Simulation summary

zinc-blende GaP, O_P–V_Ga complex, charge -1, spin 1/2, about C1 symmetry, nucleus: P with 3 Ga at 2.33 to 2.37 Å, with the most spin
functional: PBEsol on HSE06 geometries
remark: the isotropic part lacks core polarization; in a test radical the isotropic part was over 25% off the all-electron value
³¹P isotropic hyperfine interaction a_iso: 403 MHz
³¹P dipolar HFC A_dip (A∥ = A_iso + 2A_dip): 101 MHz

wurtzite GaN (P63mc), interstitial Be, charge +2, C3v symmetry, local vibrational mode: the 2nd highest of 3, in a phonon gap
functional: r2SCAN
proportion of the vibrational mode's kinetic energy localised on the beryllium of the defect: 0.46
fraction of the mode's kinetic energy on an N atom 1.68 Å from the defect's Be (largest fraction among 3 such atoms): 0.10
fraction of the mode's kinetic energy on an N atom 1.68 Å from the defect's Be (2nd largest fraction among 3 such atoms): 0.10
fraction of the mode's kinetic energy on an N atom 1.68 Å from the defect's Be (3rd largest fraction among 3 such atoms): 0.09
higher of the kinetic energy distribution (KED) fractions for the 2 gallium atoms 2.26 Å from the defect's beryllium: 0.04
mode KE fraction on one Ga at 2.26 Å from defect Be (lower of 2 values): 0.04

polar orthorhombic HfO2 (space group 29) with cation-site Y at 6.25% and compensating O vacancies on 1.56% of the O sublattice, biaxially strained (0%) (001) film, single Hf30Y2O63 SQS, coherent polarization reversal by exchange of the polar and nonpolar spacer layers
functional: HSE06 on r²SCAN+rVV10 geometries
theoretical bandgap energy (at the transition state): 5.45 eV

unpassivated germanium (100) in the p(2×2) tilted-dimer structure, surface Ge atom (bonded to 3 Ge, and to Cl of the adsorbate; 0.6 Å below the adsorbate-free surface's top heavy atom; one of 4 alike) beside intact adsorbed MoOCl4, adsorbate coverage of 0.78 per nm²
functional: HSE06 ΔSCF on r²SCAN+rVV10 geometries
remark: its lab check passed, but had no case like this; a 3p hole stands in for the 3d one; at best metastable, as a reacted form is lower
Ge 3d5/2 binding energy (referenced to the vacuum level of the adsorbate-free surface, calibrated to one measured line): 34.37 eV
Ge 3d5/2 binding energy shift relative to the substrate peak: 0.55 eV

clean, fully strained Si0.75Ge0.25(001)-2×1, lattice-matched in plane to Si (strain −1.0%), reaction N (adatom) + Si (top layer) → N (top layer) + Si (adatom) (an adatom's exchange into the top layer), surface cell area 2.36 nm²
functional: r²SCAN+rVV10
remark: not checked against measurements; may be too high, as neighbouring dimers tilt alike at a saddle; one random arrangement of the alloy
ΔE‡: 0.91 eV
E_b,rev from an intermediate state: 0.23 eV

amorphous In-Zn-O with In:Zn = 5:1, In atom (bonded to 6 O; 3.65 Å from the defect) at interstitial H (charge -1; as H on metal; nearest metals In at 1.8 Å, In at 1.9 Å, In at 3.0 Å, In at 3.5 Å and Zn at 3.6 Å)
functional: HSE06 on r²SCAN geometries
remark: such values missed their lab check, which had only other elements; a learned potential made the glass; usually not the lowest form at this charge
indium-115 quadrupolar coupling C_Q: -227 MHz

HCOOH* → COOH* + H* on acac-precovered Ru(0001) (2.5 acac/nm²), 1.59 nm² cell, acac: acetylacetonate
functional: rev-vdW-DF2
remark: not checked against measurements
ΔE_rxn (species adsorbed separately): -0.77 eV

hydroxyl-terminated monoclinic HfO2(-111) with 2.3 terminal and 2.3 bridged OH per nm², band of the Si-O stretch of O bonded to three Hf and Si (mixed with the Hf-O stretch of O bonded to Hf and Si; one mode per cell) at the reacting site after the step O-H* + Si(nPr)Cl3 → O-Si(nPr)Cl2* + HCl, 1.3 nm² supercell
functional: rev-vdW-DF2
remark: the product may have lower forms
average length of the stretching bonds: 1.818 angstrom